Crystal  Space group  Case  Theory  Remark  Result
BiSb3Se2Te4(010)  Cm, no. 8  slab thickness = 4.2 Å  r²SCAN+D4  doubtful: it includes the strain energy of another functional's geometry  surface energy 0.25 J/m2
GeSiN2O(100)  P2_1, no. 4  slab thickness = 19.3 Å  revPBE  -  electron affinity 3.61 eV